Simulation summary

With r²SCAN with spin–orbit coupling, we obtain for electrons in triclinic WO3 (P-1) a highest power factor over relaxation time (300 K) of 15 ×10¹⁰ W/(m K² s), a highest power factor over relaxation time (600 K) of 29 ×10¹⁰ W/(m K² s) and a highest power factor over relaxation time (900 K) of 45 ×10¹⁰ W/(m K² s).
With r²SCAN, we obtain for Cd$_{3}$O$_{2}$Cl$_{2}$ (P2$_{1}$/c) an electron Frohlich coupling of 1.73, an electron polaron binding of 54 meV, an electron polaron mass of 0.34 m_e, a hole Frohlich coupling of 4.51, a hole polaron binding of 147 meV and a hole polaron mass of 5.4 m_e.